DFT results

At the PBEsol level, CuInSe2 (space group #166) shows a bulk modulus of 82 GPa. In the lab, CuInSe2 (I-42d) shows a bulk modulus of 75 GPa. At the MACE-MPA-0 (machine-learned potential) level, AlCr (space group #129) shows a bulk modulus of 137 GPa. According to PBEsol, AuLiO4Sr2 (space group #123) has a bulk modulus of 97 GPa. At the PET-OMat-S (machine-learned potential) level, CoNiRuV (space group #47) (on the lattice of VRuCoPt) shows a bulk modulus of 168 GPa. According to MACE-MPA-0 (machine-learned potential), Mg2O6PbZr (space group #146) (on the lattice of Mg2ZrSnO6) has a bulk modulus of 164 GPa. At the PBEsol level, SiTi (space group #65) shows a bulk modulus of 145 GPa. At the MACE-MPA-0 (machine-learned potential) level, Ag2CoNi3 (space group #156) shows a bulk modulus of 144 GPa. At the SOGGA level, B2GaNP2 (space group #156) shows a bulk modulus of 171 GPa. At the EAM (force field) level, CoTi2Cu2 (space group P-3m1) shows a bulk modulus of 110 GPa. At the PET-OMat-S (machine-learned potential) level, Al4CaSr5 (space group #123) shows a bulk modulus of 22 GPa. According to MACE-MPA-0 (machine-learned potential), Ag2CuO4Ru (space group #10) has a bulk modulus of 100 GPa. According to PBEsol, ScBiTe (space group P4/nmm) has a bulk modulus of 65 GPa.